DFT results

MgSe2Zn (P-4m2, No. 115), Li_i center, ordered alloy | DD-RSH-CAM | nearest-neighbor Li-Se distance (charge state +1): 2.45 angstrom